a single Hf adatom on Al(100) by transition-state theory on RPBE with r²SCAN+rVV10's prefactor (remark: the same calculation in r2SCAN+rVV10 missed its lab check on barriers; the prefactor is assumed, and may be tenfold off; only a scale, as the barrier is under 3 kT) -> rate per path of exchange with a surface atom (400 °C) 2e+11 s⁻¹